* NH₄B₁₁O₁₆(OH)₂ (space group C2/c): r2SCAN+rVV10 effective mass mn* for electrons 4° away from [101] 0.57 m_e, electron m* (∥ b) 0.62 m_e, effective mass mn* for electrons 13° away from [101̄] 0.68 m_e